Within r2SCAN on HSE06 geometries, substitutional Hg on the Ga site (HgGa) in wurtzite gallium nitride (P6₃mc) (charge 0, spin 1/2, about Cs symmetry, nucleus: Ga with 4 N at 1.92 to 1.95 Å, 4.79 Å from the atom with the most spin, mean of 2 alike) (remark: the isotropic part lacks core polarization; in a test radical the isotropic part was over 25% off the all-electron value) is found to have an isotropic ⁶⁹Ga hyperfine coupling a of -12.3 MHz and an axial ⁶⁹Ga hyperfine coupling b (A∥ = a + 2b) of 0.80 MHz.